DFT results

We ran DFT (r2SCAN) on B$_4$Mo$_2$Ti (Immm) and found that its volume is 10 Å³ per atom.